DFT results

crystal	symmetry	case	functional	remark	result
reaction Rh(C2H4)2(acac)* → Rh(C2H4)2* + acac* on Rh(111) precovered with 10.2 H per nm²	-	1.57 nm² cell, acac: acetylacetonate	RPBE//rev-vdW-DF2	-	transition-state destabilisation relative to the clean surface, both energies referenced to the gas (positive = less stable) 0.43 eV
diffusion of the pair of substitutional Nb and a vacancy on Ni sites along the Σ3 (111)[1-10] symmetric tilt grain boundary in CsCl-type NiAl	-	-	DFT-PBEsol	not checked against measurements; the defect's lowest form includes an antisite, and might come apart; a lower path may exist	ΔE_m ([1-10]) 2.75 eV; ΔE_m ([11-2]) 2.75 eV; excess migration barrier over bulk for the easiest direction 0.14 eV; migration barrier in the easiest direction minus the bulk's, plus the segregation energy -1.14 eV
Pd2Si	P-62m	Mo migration by the vacancy mechanism, on Pd's site, paired with a vacancy of Pd	DFT-r2SCAN	-	Bader charge on Mo in the most stable configuration 0.62 e; μ(Mo) in the lowest-energy state 0 μB; ground-state relaxation volume -5.4 Å3; nearest molybdenum-silicon separation in the lowest-energy state 2.55 Å; nearest molybdenum-palladium separation in the lowest-energy state 2.82 Å
decomposition of adsorbed Al(C2H5)3 to adsorbed Al(C2H5)2 and adsorbed C2H5 on Al/Ru-terminated RuAl(110)	-	-	r2SCAN+rVV10//rev-vdW-DF2	the same calculation in rev-vdW-DF2 missed its lab check; the slab's lower magnetic state isn't used	transition-state energy relative to the adsorbed reactant 0.34 eV; transition-state energy relative to the gas-phase reactant -2.43 eV